When Sc substituting for Y (10-fold site) in Y3Pd2 (space group R-3) (1 in 18) is calculated with r2SCAN+SOC, the near-Fermi-level density of states (DOS, window half-width ≈ 0.4 eV) is 0.947 states/eV per atom. We ran DFT-r2SCAN on the (11-20) surface plane of Sr-Y-Au-Zn compound SrYAu<sub>2</sub>Zn<sub>2</sub> (space group P-3m1) (film thickness 4.5 Å) and found that its surface energy is 1.06 J/m^2. We ran PET-OMat-S (machine-learned potential) on Mn<sub>2</sub>TiS<sub>4</sub> (manganese titanium sulfide) (space group Cm) and found that its cell volume per atom is 15.7 A^3/atom. We ran DFT-r2SCAN on a neutral Sb vacancy (V<sub>Sb</sub>) in In<sub>3</sub>AlAs<sub>3</sub>Sb (space group Pmm2) (32-atom supercell, referenced to the pure elements) and found that its E<sub>form</sub> is 3.20 eV. When Cl at the Br position (Cl<sub>Br</sub>) in cubic CsYbBr<sub>3</sub> (space group Pm-3m) (on 1 of 24 sublattice sites) is calculated with DFT-HSE06, the substitutional energy is -0.37 eV. When the (100) surface plane of Ca<sub>2</sub>MgSe<sub>3</sub> (calcium magnesium selenide) (space group Immm) (film thickness 8.1 Å) is calculated with HISS, the calculated minimum direct band gap is 2.649 eV. We ran MS-PBEl on AgSO4 (space group I-4) (remark: doubtful: it includes the strain energy of another functional's geometry) and found that its E<sub>form</sub> is -0.81 eV/atom. When the (101) surface plane of Au<sub>5</sub>Ag<sub>4</sub>Ge (gold silver germanide) (space group P4/mmm) (film thickness 11.4 Å) is calculated with r2SCAN+SOC (remark: doubtful: it includes the strain energy of another functional's geometry), the surface energy is 0.96 J/m^2.